Computed values

| crystal | symmetry | case | theory | remark | result |
|---|---|---|---|---|---|
| ScInAl2N4 | P-42m | - | PBEsol | without LO-TO splitting | ω_max(Γ) 663 cm-1 |
| Ga2AlB3N6 | Amm2 | at 3 GPa | PBE+D3(BJ) | - | lattice parameter a 6.148 Å; cell parameter along the b axis 2.763 Å; c lattice constant 15.16 Å; density 3.650 g/cc; mean nearest-neighbor separation 1.562 Å; minimum first-shell distance around Al 1.699 Å |
| PtSi | P213 | - | PBEsol | - | density of states within about 0.2 eV of the Fermi energy 0.238 states/eV per atom |
| Hf2Mg3O7 | Cmc21 | +3% biaxial strain in the (001) plane | r2SCAN | - | hole effective mass (harmonic mean over directions) 0.930 m₀; elastic strain energy 17.36 meV/atom; mean in-plane stress σ_∥ (positive = tensile) 8.101 GPa |